[HSE06] KNbO3 [R-3, no. 148]: calculated direct band gap = 5.59 eV
[HSE06] TlBaCuS3 [Cmcm, no. 63]: calculated direct band gap = 0.34 eV